{"formula": "O vacancy with added SH near the interface of amorphous HfO2 on amorphous In2O3", "case": "distance from interface 1 into the amorphous In2O3: 0.6 Å", "xc": "HSE06 hybrid DFT", "remark": "one site in one model; a lower structure may be missing; the passivant doesn't stay bonded at the defect; includes a wider rearrangement of the stack; not checked against measurements", "passivation reaction energy (negative if exothermic) exchanging atoms with orthorhombic S8 and H2 molecules (Fermi level at mid-gap of amorphous In2O3) [eV]": -1.52, "passivation reaction energy (negative if exothermic) from H2S, releasing 1/2 H2 (Fermi level at mid-gap of amorphous In2O3) [eV]": -1.10}